According to r2SCAN+rVV10, C₁₇H₁₃ClO₆ (No. 2) has a mh* at 19° from [101] of 32 m0.

According to r²SCAN, Nb₆WMo (No. 38) has an average volume of niobium atoms by Bader partitioning of 16.4 Å³, an average volume of tungsten atoms by Bader partitioning of 21.0 Å³ and an average volume of molybdenum atoms by Bader partitioning of 19.1 Å³.